GGA-PBEsol predicts that Sc2IrNi2Pt (C2/m, monoclinic) has a speed of sound (shear waves, polycrystal) of 2.678 km s⁻¹ and a Debye temperature derived from elastic moduli of 363.0 K.

PET-MAD-S 1.6+D3(BJ) (machine-learned potential) predicts that ordered Cu2HgSiTe3.5S0.5 (P1, triclinic) has a speed of sound (shear waves, polycrystal) of 1.763 km s⁻¹ and a Debye temperature derived from elastic moduli of 197.5 K.